{"compound": "omega-Zr", "space_group": "P6/mmm", "method": "LDA", "electronic density of states near the Fermi level (within about 0.4 eV) [states/eV per atom]": 1.029}